Calculated properties

With r²SCAN, we obtain for Sn_{Ge} (next to 2 Ge and 2 Si) in ordered Si0.5Ge0.5 (space group P-4m2) (1/32 substitution) a computed maximum gap around the Fermi energy of 0.559 eV and a computed gap between the highest occupied and lowest unoccupied levels of 0.559 eV. In the lab, Si0.5Ge0.5 (alloy, amorphous) shows an optical gap of 1.43 eV (film, hydrogenated a-Si,Ge:H, about 50 at.% Ge, magnetron sputtered, Tauc plot).
With HSE06, we obtain for a slab cut parallel to the (0001) plane of Fe2Co2Ge (film thickness ~12 Å, plane indexed on the ordered lattice, Ni replacing the outermost Fe atoms) (remark: doubtful) a workfunction of 4.10 eV.
With LDA, we obtain for Vac_{Al}× in Ga3AlP2Sb2 (space group Amm2) (32-atom cell, μ_i = μ_i(pure element)) (remark: doubtful: it includes the strain energy of another functional's geometry) a ΔE_f of 2.64 eV.
Calculations on Co_{Ga} in B1 GaN (25% Co substitution) with PBEsol+U (remark: doubtful: the moment doesn't fit the electron count, so bands are partly filled on this k-mesh) yield a computed gap between the highest occupied and lowest unoccupied levels of 0.000 eV.
With r²SCAN, we obtain for Fe_{Cu}× in Sc8FeCu2 (space group C2/m) (33 atoms per supercell) a mean outward relaxation of the nearest neighbours around the defect of -0.057 Å and a maximum host-atom displacement Δr_max of 0.107 Å.
Calculations on WVO4 (space group Pbcn) with WC (remark: not the ground state) yield a net spin moment of 0.36 μB per atom.
Calculations on a (010)-oriented ordered In0.5Ga0.5As surface (space group Pmc21) (slab thickness = 14.4 Å) with MGGAC yield an electron affinity χ of 3.92 eV.
Calculations on Co_{Sn} in cubic BaSnO3 (space group Pm-3m) (1/8 substitution) with GGA-PBEsol yield a total magnetic moment per cell of 5 μ_B and a largest local magnetic moment (spin contribution) of 3.068 μ_B.